First-principles data

PET-OMat-S (machine-learned potential) run on Fe2CoNi [P4/mmm] finished: C11 = 167.5 GPa, C12 = 190.1 GPa, C13 = 134.5 GPa, C33 = 232.0 GPa, C44 = 98.42 GPa
DFT-PBEsol run on Pb2LaPO6 [Fm-3m] (remark: doubtful: the cell is unstable against strain in DFT) finished: C11 = 279.8 GPa, C12 = 99.26 GPa, C44 = -153.6 GPa
MACE-MPA-0+D3(BJ) (machine-learned potential) run on HfZrGeTiO8 [No. 82] finished: C11 = 366.0 GPa, C12 = 163.1 GPa, C13 = 122.2 GPa, C33 = 301.1 GPa, C44 = 38.63 GPa, frequency of the highest optical mode at Γ in the computed cell = 745.2 1/cm
MACE-MPA-0 (machine-learned potential) run on lanthanum lutetium oxide [No. 156] (remark: doubtful: the cell is unstable against strain in DFT) finished: C11 = 169.3 GPa, C12 = 150.1 GPa, C13 = 74.74 GPa, C33 = 147.1 GPa, C44 = 49.56 GPa
DFT-PBEsol run on AlF3 [R-3m] (remark: doubtful) finished: C11 = 232.9 GPa, C12 = 69.04 GPa, C44 = 109.4 GPa
PET-OMAD-S (machine-learned potential) run on AgCu2Sn [No. 187] finished: C11 = 95.19 GPa, C12 = 106.6 GPa, C13 = 74.95 GPa, C33 = 143.5 GPa, C44 = 33.37 GPa
EAM (force field) run on CoAl2 [No. 139] (remark: doubtful: it relaxed to a cell whose proportions differ from the given one's by over 8%) finished: C11 = 41.93 GPa, C12 = 81.02 GPa, C13 = 66.77 GPa, C33 = 152.9 GPa, C44 = 35.65 GPa
EAM (force field) run on TaNiAl2 [No. 119] (remark: doubtful: it relaxed to a cell whose proportions differ from the given one's by over 8%) finished: C11 = 112.3 GPa, C12 = 144.8 GPa, C13 = 128.5 GPa, C33 = 157.6 GPa, C44 = 64.25 GPa
DFT (LDA) run on Sc2S2Se [No. 119] (remark: doubtful: the cell is unstable against strain in DFT) finished: C11 = 108.7 GPa, C12 = 44.11 GPa, C13 = 53.68 GPa, C33 = 167.7 GPa, C44 = -55.76 GPa
DFT-PBEsol run on CoAg [No. 187] finished: C11 = 266.6 GPa, C12 = 149.0 GPa, C13 = 88.39 GPa, C33 = 237.9 GPa, C44 = 40.51 GPa
PBE+D3(BJ) run on strontium magnesium fluoride [No. 123] finished: C11 = 120.6 GPa, C12 = 65.46 GPa, C13 = 43.12 GPa, C33 = 189.6 GPa, C44 = -213.3 GPa
PET-MAD-S 1.6 (machine-learned potential) run on Ag3In2 [R-3m] finished: C11 = 81.15 GPa, C12 = 64.02 GPa, C13 = 43.50 GPa, C33 = 108.2 GPa, C44 = 5.16 GPa, frequency of the highest optical mode at Γ in the computed cell = 140.9 1/cm